Q: What does PET-OMat-S (machine-learned potential) give for CoIrGe2Si2 (#166)?
A: The ΔE_f is -0.27 eV per atom.

Task: estimate the r2SCAN+rVV10 result for HfRhCuSi2 (I-4m2).
Answer: ΔE_f -0.71 eV per atom

Task: estimate the r2SCAN+SOC result for LiTaF6 (Fm-3m).
Answer: ΔE_f -3.48 eV per atom

Task: estimate the PBEsol+D3(BJ) result for K2SiAs2 (#72).
Answer: ΔE_f -0.46 eV per atom

Q: What does WC give for Hg2Zn2Se3Te (P-4m2)?
A: The ΔE_f is -0.37 eV per atom.

Task: estimate the r²SCAN result for In4BP5 (#119).
Answer: ΔE_f -0.14 eV per atom

Q: What does PET-OMat-S (machine-learned potential) give for Zr2Zn2Sn (Cmmm)?
A: The ΔE_f is -0.37 eV per atom.

Q: What does MACE-MPA-0 (machine-learned potential) give for Co3Si (#225)?
A: The ΔE_f is -0.25 eV per atom.

Task: estimate the PBEsol result for InAl5N6 (#156).
Answer: ΔE_f -1.16 eV per atom

Task: estimate the PBEsol result for Rb2NbSeBr5 (#107).
Answer: ΔE_f -1.37 eV per atom

Task: estimate the RPA@r2SCAN result for TaC2 (#191) (remark: doubtful: it includes the strain energy of another functional's geometry).
Answer: ΔE_f 1.35 eV per atom

Task: estimate the LDA result for TiPdNiAl (#216).
Answer: ΔE_f -0.69 eV per atom

Q: What does RPA@r2SCAN give for TaNi2In (#225)?
A: The ΔE_f is -0.18 eV per atom.

Task: estimate the HSE06 result for Y2Zr2Ag (#139).
Answer: ΔE_f -0.03 eV per atom

Q: What does HSE06 give for BaPtZnGa2 (#119)?
A: The ΔE_f is -0.58 eV per atom.

Task: estimate the LAK result for La2BCl (#166).
Answer: ΔE_f -1.10 eV per atom